BaAc2BeS5 in I4/mcm, #140 | r2SCAN | electron band mass: 0.64 mₑ
Rb2PdAuO4 in Amm2, #38 | r2SCAN | electron band mass: 5.90 mₑ
Mg6Sn2Si in Immm | r2SCAN | electron band mass: 0.25 mₑ
Sr2Co2O5 in P4/mmm, #123 | r²SCAN+U | electron band mass: 0.79 mₑ
RbUReO6 in Imm2 | r²SCAN+U | electron band mass: 0.65 mₑ
SrY2S4 in Cmcm, #63 | r²SCAN+rVV10 | electron band mass: 0.55 mₑ
AmCl5 in P-1, #2 | r²SCAN+rVV10 | electron band mass: 3.00 mₑ
RbKNaBi in P63mc, #186 | r²SCAN+rVV10 | electron band mass: 0.11 mₑ